## diffusion of the pair of substitutional Al and a vacancy on Ti sites along the (131) twin boundary in C54 TiSi2, conventional cell with a the shortest and c the longest edge
PBEsol results
remark: not checked against measurements; a path might leave an antisite behind; a lower path may exist
migration barrier (along [10-1]): 3.71 eV
migration barrier (in the plane, perpendicular to [10-1]): 4.82 eV
migration barrier in the easiest direction minus the bulk's: -0.52 eV
migration barrier in the easiest direction minus the bulk's, plus the segregation energy: -2.08 eV

## GaN, Ag_Ga, charge 0, spin 1, about Cs symmetry, nucleus: Ga with 4 N at 1.92 to 1.96 Å, 3.86 Å from the atom with the most spin, mean of 2 alike
PBEsol on HSE06 geometries results
quadrupole coupling eQVzz/h of ⁶⁹Ga: 5.48 MHz
net spin on the atom (in its Voronoi cell): 0.006 electrons

## Ga vacancy with added 2 H near the interface of Al₂O₃ on GaN(0001), 3.4 Å into the GaN from its (0001) gallium-face interface with Al₂O₃ (interface 1)
TASK results
remark: one site in one model; includes a wider rearrangement of the stack; the same calculation in HSE06 missed its lab check
transition level above valence band of GaN (+3/+2): 0.71 eV
transition level above valence band of GaN (+2/-1): 0.50 eV

## hexagonal NbN (P6̄m2), Ga dissolved, element-rich limits at μi = μi(pure element) or where a vacancy formation energy reaches zero, other compounds neglected
RPBE on r²SCAN geometries results
remark: the same calculation in r2SCAN missed its lab check
equilibrium activation energy of diffusion by Nb vacancies, from its most stable site (Nb-rich): 5.18 eV
equilibrium activation energy of diffusion by N vacancies, from its most stable site (Nb-rich): 5.60 eV
equilibrium activation energy of diffusion by Nb vacancies, from its most stable site (N-rich): 3.27 eV
equilibrium activation energy of diffusion by N vacancies, from its most stable site (N-rich): 11.33 eV

## splitting of surface-bound HCHO into surface-bound CH₂ and one oxygen adatom on rhodium (111) precovered with methylcyclopentadienyl at an areal density of 1.9 nm⁻², slab cell with a surface area of 1.57 nm²
harmonic transition-state theory on r²SCAN+rVV10//rev-vdW-DF2 results
remark: the same calculation in rev-vdW-DF2 missed its lab check on clean surfaces' barriers; the slab's lower magnetic state isn't used
log10 of the forward rate constant in s⁻¹ (200 °C): 2.0
log10 of the forward rate constant in s⁻¹ (300 °C): 4.0
log10 of the forward rate constant in s⁻¹ (400 °C): 5.4
log10 of the backward rate constant in s⁻¹ (300 °C, per site at unit coverages): 0.0

## gaseous P(NH2)(NHtBu)2, name: aminobis(tert-butylamino)phosphine
binary-encounter-Bethe (BEB) theory on G0W0 levels//ωB97X-D3(BJ) results
remark: not checked against measurements
total electron-impact ionization cross section at 70 eV: 35.6 Å²
total electron-impact ionization cross section at 100 eV: 34.5 Å²
total electron-impact ionization cross section at 200 eV: 27.1 Å²
total electron-impact ionization cross section at 500 eV: 15.8 Å²
total electron-impact ionization cross section at 1000 eV: 9.51 Å²

## Rh_i in amorphous SnO₂, charge state +3, averaged over cells
r2SCAN results
remark: not checked against measurements; a learned potential made the glass; charge or spin leaves the guest in some cells
barrier to migrate 10 Å from its lowest site: 4.23 eV

## bromine-modified monoclinic ZrO₂(1̄11) (formerly bare, O substituted by 2 Br, 6.8 per nm²), recoil ejection of ZrBr3 from the surface, T = 0 K, supercell area 1.33 nm², outward normal recoil of the whole ZrBr₃ species, with its Zr atom 2.12 Å deeper than the topmost atom and 3 Zr–Br bonds to the surface
r²SCAN molecular dynamics results
remark: not checked against measurements
outward kinetic energy left to the ZrBr4 once it has escaped (estimated after a recoil of 3.914 eV): 1.60 eV
outward kinetic energy left to the ZrBr4 once it has escaped (estimated after a recoil of 6.523 eV): 3.55 eV

## aqueous hydrolysis of the Si–N bond in the silicon nitride cluster model Si(OH)₃–N(SiH₃)₂, assisted by acetic acid, 3 extra explicit H2O, [etchant] = 1 M, associative pathway
ωB97M-V/SMD//B3LYP-D4 results
remark: this method missed its lab check; in ωB97M-V/SMD it lies below a neighboring minimum, so is no barrier from that side
Gibbs energy of the second transition state relative to the separated reactants (Si-N breaks and H transfer, 25 °C): 47.4 kJ/mol

## rhombohedral ZnInGaO₄ (R3m), Co_Ga, ordered supercell, q = 0, 2 unpaired spins, defect density 1e20 cm⁻³
PBEsol (partly with r²SCAN force constants) + T-matrix and Boltzmann transport results
remark: the same calculation in r2SCAN missed its lab check; leaves out scattering by the defect's spin or reorientation; the real, disordered material conducts heat much less well
mean phonon-defect scattering rate from the force-constant change alone (1.5 THz): 0.16 ns⁻¹

## CH₂CHCCH adsorbed on the (100) facet of NiAl with Al as the terminating layer
r²SCAN+rVV10//rev-vdW-DF2 results
remark: the same calculation in rev-vdW-DF2 missed its lab check
adsorption energy (negative if bound): -4.08 eV
formation energy (against CH4(g) and H2(g)): 3.55 eV

## ferroelectric orthorhombic HfO₂, Sr_Hf-Ta_Hf associate, charge -2, spin 1/2, about C1 symmetry, nucleus: Hf with 7 O at 2.04 to 2.24 Å, 3.44 Å from the atom with the most spin
r²SCAN on HSE06 geometries results
remark: hardly checked against measurements for such a metal; the electron may be partly the host's own; the isotropic part lacks core polarization
isotropic ¹⁷⁷Hf hyperfine coupling a: 15.7 MHz
axial ¹⁷⁷Hf hyperfine coupling b (A∥ = a + 2b): -0.35 MHz